Calculated properties

Fe (Im-3m), (100) cleavage through a layer of substitutional Sn on Fe sites, 1 Sn per 4 primitive in-plane unit cells (planar density 3.22 × 10¹⁴ cm⁻²), electrically neutral cell, fracture plane between layers initially 1.39 Å apart
functional: RPBE on rescaled PBEsol geometries
remark: not checked against measurements
change in the work of rigid separation from the pure host value, per tin atom: -1.66 eV
σ_max of the rigid traction–separation curve (estimated at the PBEsol peak position): 24.3 GPa
peak traction change Δσ_max/σ_max,0 relative to the pure crystal (estimated at the PBEsol peak opening): -19.5 %